Computed values

BeZnGe₂As₄ (space group I4̄2m, tetragonal), calculated at 600 K by r2SCAN -> κph 13 W/(m·K), monoisotopic lattice thermal conductivity 13 W/(m·K), lattice thermal conductivity κL for 100 nm grains 6.2 W/(m·K), phonon thermal diffusivity Dph 6.8 mm²/s, volumetric heat capacity at constant volume 1.91 MJ/(m³ K), heat-capacity-weighted mean anharmonic linewidth relative to frequency (%) 1.2
Ca₂NH (space group Fd3̄m, cubic), calculated at 600 K by r2SCAN -> κph 4.2 W/(m·K), monoisotopic lattice thermal conductivity 4.2 W/(m·K), lattice thermal conductivity κL for 100 nm grains 3.1 W/(m·K), phonon thermal diffusivity Dph 1.7 mm²/s, volumetric heat capacity at constant volume 2.40 MJ/(m³ K), heat-capacity-weighted mean anharmonic linewidth relative to frequency (%) 5.8
Sm₄O₄Se₃ (space group Amm2, orthorhombic), calculated at 600 K by r2SCAN -> κph 2.6 W/(m·K), monoisotopic lattice thermal conductivity 2.6 W/(m·K), lattice thermal conductivity κL for 100 nm grains 2.2 W/(m·K), phonon thermal diffusivity Dph 1.2 mm²/s, volumetric heat capacity at constant volume 2.08 MJ/(m³ K), heat-capacity-weighted mean anharmonic linewidth relative to frequency (%) 3.1
Sr₅Sb₃F (space group I4/mcm, tetragonal), calculated at 300 K by r2SCAN+rVV10 -> κ_lat (a axis) 0.94 W/(m·K), κL,b 0.94 W/(m·K), lattice thermal conductivity along the c axis 0.91 W/(m·K)
CuGaTeSe (space group R3m, rhombohedral), calculated at 300 K by r2SCAN+rVV10 (remark: metallic, and in good metals electrons carry most of the heat; the lattice part leaves out scattering by electrons, so may be too high) -> κ_lat (a axis) 6.4 W/(m·K), κL,b 6.4 W/(m·K), lattice thermal conductivity along the c axis 6.9 W/(m·K)
Ba₂Bi₂O₇ (space group Imma, orthorhombic), calculated at 300 K by r2SCAN -> κ_lat (a axis) 3.0 W/(m·K), κL,b 3.3 W/(m·K), lattice thermal conductivity along the c axis 2.4 W/(m·K)
1T-HfS₂, calculated at 300 K by r2SCAN+rVV10 -> κ_lat (a axis) 19 W/(m·K), κL,b 19 W/(m·K), lattice thermal conductivity along the c axis 2.9 W/(m·K)
Li2O (space group P42/mnm), at 300 K by r2SCAN -> κph 21 W/(m·K), monoisotopic lattice thermal conductivity 21 W/(m·K), lattice thermal conductivity κL for 100 nm grains 17 W/(m·K), phonon thermal diffusivity Dph 6.6 mm²/s, volumetric heat capacity at constant volume 3.11 MJ/(m³ K), heat-capacity-weighted mean anharmonic linewidth relative to frequency (%) 1.7
BaZnCr2O8 (space group R-3), at 300 K by r2SCAN -> κph 1.9 W/(m·K), monoisotopic lattice thermal conductivity 1.9 W/(m·K), lattice thermal conductivity κL for 100 nm grains 1.6 W/(m·K), phonon thermal diffusivity Dph 0.82 mm²/s, volumetric heat capacity at constant volume 2.30 MJ/(m³ K), heat-capacity-weighted mean anharmonic linewidth relative to frequency (%) 3.6
YMnAlO₅ (space group Pbam, orthorhombic), calculated at 300 K by r2SCAN+U -> κph 15 W/(m·K), monoisotopic lattice thermal conductivity 15 W/(m·K), lattice thermal conductivity κL for 100 nm grains 8.2 W/(m·K), phonon thermal diffusivity Dph 5.4 mm²/s, volumetric heat capacity at constant volume 2.77 MJ/(m³ K), heat-capacity-weighted mean anharmonic linewidth relative to frequency (%) 1.0
MgFeV(P₂O₇)₂ (space group P1, triclinic), calculated at 600 K by r2SCAN+U -> κph 1.8 W/(m·K), monoisotopic lattice thermal conductivity 1.8 W/(m·K), lattice thermal conductivity κL for 100 nm grains 1.6 W/(m·K), phonon thermal diffusivity Dph 0.63 mm²/s, volumetric heat capacity at constant volume 2.86 MJ/(m³ K), heat-capacity-weighted mean anharmonic linewidth relative to frequency (%) 4.6
norbergite (Mg₃SiO₄F₂), calculated at 600 K by r2SCAN -> κph 4.7 W/(m·K), monoisotopic lattice thermal conductivity 4.8 W/(m·K), lattice thermal conductivity κL for 100 nm grains 4.0 W/(m·K), phonon thermal diffusivity Dph 1.3 mm²/s, volumetric heat capacity at constant volume 3.55 MJ/(m³ K), heat-capacity-weighted mean anharmonic linewidth relative to frequency (%) 3.0
BiCu₂O₂(PO₄) (space group Pnma, orthorhombic), calculated at 300 K by r2SCAN -> κph 2.7 W/(m·K), monoisotopic lattice thermal conductivity 2.7 W/(m·K), lattice thermal conductivity κL for 100 nm grains 2.2 W/(m·K), phonon thermal diffusivity Dph 1.1 mm²/s, volumetric heat capacity at constant volume 2.55 MJ/(m³ K), heat-capacity-weighted mean anharmonic linewidth relative to frequency (%) 2.2
ordered CdSnAs₀.₅P₁.₅ (space group C2, monoclinic), calculated at 600 K by r2SCAN+rVV10 -> κ_lat (a axis) 5.2 W/(m·K), κL,b 4.7 W/(m·K), lattice thermal conductivity along the c axis 5.2 W/(m·K)
K₂Te₂O₅ (space group P2₁/c, monoclinic), calculated at 300 K by r2SCAN -> κph 1.1 W/(m·K), monoisotopic lattice thermal conductivity 1.1 W/(m·K), lattice thermal conductivity κL for 100 nm grains 1.0 W/(m·K), phonon thermal diffusivity Dph 0.60 mm²/s, volumetric heat capacity at constant volume 1.91 MJ/(m³ K), heat-capacity-weighted mean anharmonic linewidth relative to frequency (%) 4.0
β-VO(PO4) (space group Pnma), at 600 K by r2SCAN -> κ_lat (a axis) 1.8 W/(m·K), κL,b 4.8 W/(m·K), lattice thermal conductivity along the c axis 2.1 W/(m·K)
δ-Ni₂Al₃, calculated at 600 K by r2SCAN (remark: metallic, and in good metals electrons carry most of the heat; by r2SCAN, their part is 150 W/(m K) at 300 K; the lattice part leaves out scattering by electrons, so may be too high) -> κ_lat (a axis) 6.6 W/(m·K), κL,b 6.6 W/(m·K), lattice thermal conductivity along the c axis 6.1 W/(m·K)
NaLuS₂ (space group R3̄m, rhombohedral), calculated at 300 K by r2SCAN -> κph 4.6 W/(m·K), monoisotopic lattice thermal conductivity 4.6 W/(m·K), lattice thermal conductivity κL for 100 nm grains 3.3 W/(m·K), phonon thermal diffusivity Dph 2.6 mm²/s, volumetric heat capacity at constant volume 1.78 MJ/(m³ K), heat-capacity-weighted mean anharmonic linewidth relative to frequency (%) 1.8
Ag₂Nb₄O₁₁ (space group Cc, monoclinic), calculated at 300 K by r2SCAN -> κph 1.4 W/(m·K), monoisotopic lattice thermal conductivity 1.4 W/(m·K), lattice thermal conductivity κL for 100 nm grains 1.4 W/(m·K), phonon thermal diffusivity Dph 0.54 mm²/s, volumetric heat capacity at constant volume 2.64 MJ/(m³ K), heat-capacity-weighted mean anharmonic linewidth relative to frequency (%) 6.3
NiBr₂ (space group R3̄m, rhombohedral), calculated at 600 K by r2SCAN+U+rVV10 -> κ_lat (a axis) 4.6 W/(m·K), κL,b 4.6 W/(m·K), lattice thermal conductivity along the c axis 0.49 W/(m·K)
ZnMnGa4Se8 (space group P-4), at 300 K by r2SCAN+rVV10 -> κ_lat (a axis) 6.0 W/(m·K), κL,b 6.0 W/(m·K), lattice thermal conductivity along the c axis 7.7 W/(m·K)
CaMg₆NiO₈ (space group P4/mmm, tetragonal), calculated at 600 K by r2SCAN+U -> κ_lat (a axis) 8.0 W/(m·K), κL,b 8.0 W/(m·K), lattice thermal conductivity along the c axis 7.0 W/(m·K)
Y₂AgAuO₄ (space group P6̄m2, hexagonal), calculated at 300 K by r2SCAN -> κ_lat (a axis) 12 W/(m·K), κL,b 12 W/(m·K), lattice thermal conductivity along the c axis 16 W/(m·K)
CaZn₂As₂ (space group P3̄m1, trigonal), calculated at 300 K by r2SCAN -> κph 4.7 W/(m·K), monoisotopic lattice thermal conductivity 4.7 W/(m·K), lattice thermal conductivity κL for 100 nm grains 3.1 W/(m·K), phonon thermal diffusivity Dph 2.5 mm²/s, volumetric heat capacity at constant volume 1.90 MJ/(m³ K), heat-capacity-weighted mean anharmonic linewidth relative to frequency (%) 2.1